DFT results

We ran mBEEF on YCo2Al2 (space group I4/mmm) and found that its computed band gap is 0.00 eV.

When C3H9ClSi (space group P21/m) (at 4 GPa) is calculated with HSE06+D3, the longest distance from H to its first shell of neighbours is 1.087 Å and the change in volume is -21.93 %.

We ran PBEsol+DMFT on Fe4IrCuGe2 (space group P-4m2) and found that its largest lasting moment of a d shell in the paramagnet is 1.914 μB, its largest instantaneous moment of a d shell is 2.376 μB and its mass enhancement of the quasiparticles is 3.675.

We ran HSE06 on Au4CoSn2S7 (space group C2) (remark: not the ground state) and found that its mean distance from the Au site to its 4 nearest neighbours is 2.763 Å.

When C5H8S3 (space group C2/c) is calculated with rVV10, the bulk modulus is 12 GPa.

We ran PBEsol on CoPtNi2Ag4 (space group I4mm) and found that its lowest optical phonon at the zone centre (negative if imaginary) is 94.11 cm⁻¹.

We ran PET-OMat-S (machine-learned potential) on ordered Sr0.5Ca0.5AuSi (space group P-3m1) and found that its shear modulus (Hill average) is 29.37 GPa, its Young's modulus (Hill average) is 75.96 GPa, its elastic constant C11 is 128.3 GPa, its elastic constant C12 is 64.00 GPa, its elastic constant C13 is 34.56 GPa and its elastic constant C33 is 68.97 GPa.

We ran PBEsol on monoclinic Ba2BiTaO6 (-1% axial strain in the [100] direction) and found that its lowest optical phonon at the zone centre (negative if imaginary) is 63.58 cm⁻¹, its mean electronic relative permittivity is 5.705 and its long-wavelength refractive index (mean over directions) is 2.389.

We ran MS0 on Hf4CN3 (space group Cmmm) and found that its volume is 11.6 Å³/atom.

When Cd4Zn6TeS3Se6 (space group Pm) is calculated with PBEsol, the formation energy is -0.60 eV/atom.

When Cr3Si-type Mo3Sn is calculated with optB86b-vdW, the density of states within about 0.2 eV of the Fermi level is 0.576 states/eV per atom.

We ran HSE06 on Rb2PdH6 (space group Fm-3m) (+1% biaxial strain in the (001) plane) and found that its computed smallest direct gap is 4.535 eV, its energy relative to the unstrained cell is 0.282 meV/atom and its mean in-plane stress, positive in tension is 0.257 GPa.

When BiInF6 (space group R-3) is calculated with GAM (remark: doubtful: it relaxed to a cell whose proportions differ from the given one's by over 8%), the formation energy is -2.64 eV/atom.

When Hf2CrNi (space group P4/mmm) (using the Hf2CrPt cell parameters) is calculated with PBEsol, the bulk modulus is 118 GPa.

When InGa3Al3As7 (space group R3m) (using the InGa3Al3P7 cell parameters) is calculated with PET-OMAD-S (machine-learned potential), the bulk modulus is 106 GPa.

We ran HSE06 on Ba3Zn2Ge2 (space group Immm) and found that its lowest optical phonon at the zone centre (negative if imaginary) is 47.18 cm⁻¹.